m-hafnium dioxide, substitutional magnesium on the hafnium site, μ_tot(q = 0) = 0 μB, μ_tot(q = -1) = 1 μB
functional: r2SCAN meta-GGA
remark: one charge is never the lowest (negative U); from an extrapolated curve; such values missed their lab check
relaxation energy in charge state 0, from the equilibrium geometry of charge state -1: 1.61 eV